DFT results

* AuLi in Pmma: HSE06 density of states within about 0.4 eV of the Fermi energy 0.192 states/eV per atom, ω_max(Γ) of the simulation cell 344.2 1/cm
* Pt₃S₈ in R3̄: LAK density of states within about 0.4 eV of the Fermi energy 0.448 states/eV per atom
* Y6BiO12 in R-3, -1.5% biaxial strain in the (11-20) plane: PBEsol density of states within about 0.4 eV of the Fermi energy 0.556 states/eV per atom, strain energy 4.719 meV per atom, avg. in-plane stress (+ = tension) -3.771 GPa
* RuAsO₄ in I4₁md: MS-B86bl density of states within about 0.4 eV of the Fermi energy 0.376 states/eV per atom
* Zr₂Zn₂AlIn₃ in Fmmm: r2SCAN+SOC density of states within about 0.4 eV of the Fermi energy 0.253 states/eV per atom
* ZrSe in Cmcm: r2SCAN-L density of states within about 0.4 eV of the Fermi energy 0.413 states/eV per atom, total-energy difference E − E_P6̄m2 95.50 meV per atom
* Hf₂TaV₃N₆ in R32, on the lattice of Hf2TaNb3N6: WC density of states within about 0.4 eV of the Fermi energy 0.489 states/eV per atom
* Cu₄Si₂Te₅S in Cm: PBEsol density of states within about 0.4 eV of the Fermi energy 0.269 states/eV per atom, ω_max(Γ) of the simulation cell 353.3 1/cm, enthalpy of mixing ΔH_mix from the Imm2 end members Cu₂SiS₃ and Cu₂SiTe₃ 38.17 meV per atom